Calculated properties

| Compound | Space group | System | Method | Remark | Result |
|---|---|---|---|---|---|
| rhombohedral Ga2In2BAs5 | R3m | - | DFT-r2SCAN | - | length of lattice vector a 4.022 Å; cell parameter along the c axis 49.81 Å; ρ_calc 5.387 g/cm^3; ⟨dNN⟩ 2.384 Å |
| rhombohedral PbCaLi2Cl6 | R3 | +3% uniaxial strain along [0001], other dimensions held | DFT-HSE06 | - | calculated bandgap energy 5.42 eV |
| CsCdBiBr6 | P-31c | - | DFT-HSE06 | - | calculated bandgap energy 4.44 eV |
| trigonal Mo4Nb5 | P-3m1 | - | AM05 | - | calculated bandgap energy 0.00 eV |
| tetragonal Zn2Pt2La | P4/mmm | - | MACE-MPA-0 (machine-learned potential) | without LO-TO splitting | maximum zone-center phonon frequency (no LO-TO splitting) 212 cm⁻¹ |
| tetragonal ScSb2O4Cl | P4/mmm | - | DFT-PBEsol | - | static dielectric constant ε0 31.7 |
| α-AuTi | - | -0.8% uniaxial strain along [001] | DFT (LDA) | - | density of states within about 0.2 eV of the Fermi energy 0.504 states/eV per atom; mean magnitude of the group velocity on the Fermi surface 4.048 10⁵ m/s; elastic strain energy 0.519 meV per atom; tension-positive uniaxial stress -1.081 GPa |
| monoclinic InScLa2O6 | P21/c | at 9 GPa | DFT-r2SCAN | - | calculated minimum direct energy gap 4.611 eV |
| GeAsSe | Pnna | +0.75% biaxial strain in the (001) plane | r²SCAN+D3(BJ) | - | elastic strain energy 0.812 meV per atom; mean in-plane stress σ∥ (positive = tensile) 0.716 GPa |
| TaCo3Al2 | P4/mmm | - | DFT-PBEsol | doubtful: two programs disagree under PBEsol | k at 589 nm 3.188 |
| rhombohedral CuMn2C | R-3m | - | DFT-r2SCAN | - | V/N 11.0 Å3/atom |
| Mn2Au3 | I4/mmm | +3% biaxial strain in the (001) plane, other dimensions held | DFT-PBEsol | - | ⟨dNN⟩ 2.770 Å; shortest Mn–X distance (X in the first shell) 2.753 Å; longest Mn bond length in the first coordination shell 3.412 Å |
| rhombohedral Y3SbO6 | R-3 | - | MACE-MPA-0 (machine-learned potential) | - | compression modulus 124 GPa |
| monoclinic La6SbBi5 | C2/m | - | MACE-MPA-0 (machine-learned potential) | - | lowest optical phonon frequency at Γ (imaginary shown as negative) 55.07 cm⁻¹ |
| Gd2CuO4 | I4/mmm | at 4 GPa | DFT-HSE06 | doubtful: a missing or small moment may come from starting with too little spin, or none | net magnetization 1.99 μ_B/atom |
| PbNiC2O6 | R-3m | - | vdW-DF2 | - | maximum site-projected spin moment 1.650 Bohr magnetons |
| tetragonal Sn2NiPd | P4mm | +4.5% biaxial strain in the (001) plane, other dimensions held | DFT-r2SCAN | - | density of states within about 0.2 eV of the Fermi energy 0.447 states/eV per atom; mean magnitude of the group velocity on the Fermi surface 5.456 10⁵ m/s; elastic strain energy 46.06 meV per atom; mean in-plane stress σ∥ (positive = tensile) 8.148 GPa |
| tetragonal AgCo2Hf2 | P4/mbm | - | PET-OMat-S (machine-learned potential) | - | lowest optical phonon frequency at Γ (imaginary shown as negative) 65.71 cm⁻¹ |
| rhombohedral IrTeBr | R3m | - | DFT (LDA) | - | conduction-band effective mass 0.56 m0 |
| tetragonal FeCuCaGe2 | I-4m2 | - | TASK | not the ground state | net magnetization 0.61 μ_B/atom |
| CaPd3B | Pm-3m | - | DFT-PBEsol | - | V/N 15.2 Å3/atom |
| orthorhombic ordered Zn0.75Hg0.25Se | Pmm2 | - | SevenNet-l3i5 (machine-learned potential) | - | V/N 25.3 Å3/atom |
| LuTlSe2 | R-3m | - | mBJ | - | calculated minimum direct energy gap 2.850 eV |
| cubic RhCuCs2F6 | Fm-3m | - | DFT-HSE06 | - | photon energy at which the absorption coefficient reaches 10 μm⁻¹ 2.886 eV; reflectance at 589 nm 8.741 %; RI at 589 nm 1.839 |